First-principles data

compound; method; mean density of states in a window of roughly ±0.4 eV centred on EF [states/eV per atom]
C15b Laves phase CaMgNi4; DFT (LDA); 0.897